DFT results

Q: What does r2SCAN+D3(BJ) give for monoclinic BiSbSeTe₂ [Cm] (uniaxial strain ∥ [100]: -1.6%)?
A: The strain energy E_s is 0.687 meV per atom and the σ_uniaxial (tensile > 0) is -0.413 GPa.

Q: What does MACE-MPA-0 (machine-learned potential) give for cubic gallium monoarsenide ([110], [001] shear strain component = +6.75%)?
A: The strain energy E_s is 15.33 meV per atom and the σ_shear is 3.061 GPa.

Task: estimate the PET-OMat-S (machine-learned potential) result for cubic tungstia [Im3̄] ([001], [110] shear strain component = +3.6%).
Answer: strain energy E_s 4.443 meV per atom and σ_shear 2.501 GPa

Task: estimate the SevenNet-0 (machine-learned potential) result for tetragonal PtCoMn [I4mm] (+1.5% (100) biaxial strain).
Answer: strain energy E_s -0.322 meV per atom and half-trace of the in-plane stress tensor (compression negative) 0.015 GPa

Q: What does r²SCAN give for a two-dimensional crystal of MoWS₄ (biaxial in-plane strain ε = +1%)?
A: The strain energy E_s is 2.867 meV per atom and the mean in-plane 2D stress (positive = tensile) is 1.710 N/m.

Task: estimate the SevenNet-l3i5 (machine-learned potential) result for β-PdBi (-1.6% (100) biaxial strain).
Answer: strain energy E_s 1.799 meV per atom and half-trace of the in-plane stress tensor (compression negative) -0.802 GPa

Q: What does PET-OMAD-S (machine-learned potential) give for monoclinic Sn₂Ge₅Si [Pm] (uniaxial strain ∥ [100]: +3%)?
A: The strain energy E_s is 5.487 meV per atom and the σ_uniaxial (tensile > 0) is 2.305 GPa.

Task: estimate the GGA-PBE result for orthorhombic tridymite (silicon(IV) oxide) [C222₁] (+1% (001) biaxial strain).
Answer: strain energy E_s 0.634 meV per atom and half-trace of the in-plane stress tensor (compression negative) 0.644 GPa

Task: estimate the GGA-PBEsol result for HfWO5 [Pm] (-2% biaxial strain in the (010) plane).
Answer: strain energy E_s 15.80 meV per atom, half-trace of the in-plane stress tensor (compression negative) -8.938 GPa and density of states within about 0.2 eV of the Fermi energy 0.062 states/eV per atom

Task: estimate the SevenNet-l3i5 (machine-learned potential) result for orthorhombic GeSiCSn [Pmn2₁] (+3% uniaxial deformation along [100], cell otherwise fixed).
Answer: strain energy E_s 8.405 meV per atom and σ_uniaxial (tensile > 0) 5.014 GPa

Q: What does PET-OMAD-S (machine-learned potential) give for monoclinic MoW₇ [C2/m] (+0.5% (001) biaxial strain)?
A: The strain energy E_s is 1.100 meV per atom and the half-trace of the in-plane stress tensor (compression negative) is 2.243 GPa.

Q: What does GGA-PBE give for InAlZnO4 [R3m] (+2% biaxial strain in the (0001) plane, other dimensions held)?
A: The strain energy E_s is 9.731 meV per atom and the half-trace of the in-plane stress tensor (compression negative) is 6.638 GPa.